Simulation summary

DFT (r2SCAN) run on CuInTi (P6_3/mmc, No. 194) finished: atomic volume = 16.5 Å³/atom
PET-OMat-S (machine-learned potential) run on Al2CMn2Y (P4/mmm, No. 123) finished: atomic volume = 14.3 Å³/atom